Calculated properties

## pristine RuO2(110), ordered monolayer of the phosphonic acid C18H39O3P (R-PO(OH)2 → RPO3H* + H*, R = octadecyl, H* on a surface anion), 5.1 molecules per nm², 2 per cell
rev-vdW-DF2 results
remark: r2SCAN+rVV10's magnetism here may be an artefact; not every molecule is bonded to the surface; protons moved, so the layer isn't quite the equation's product; without spin, though the layer may be magnetic
no. of gauche bonds in tails: 0 per cell
mean number of adsorbate–substrate bonds: 1 per molecule
mean d(O_mol–Ru_surf): 2.08 Å

## orthorhombic (Pca2_1) Hf0.5Zr0.5O2(001) ferroelectric capacitor with W(110) electrodes at zero bias, 8 cation planes thick, ordered alloy, at -1% biaxial strain, bcc W strained to fit the film, abrupt single-domain model, polarization counted from cubic fluorite
TASK on r2SCAN+rVV10 geometries results
remark: the same calculation in r2SCAN+rVV10 missed its lab check; includes any change in the interface's bonding
n-type Schottky barrier for P away from the electrode relative to P toward it: -0.43 eV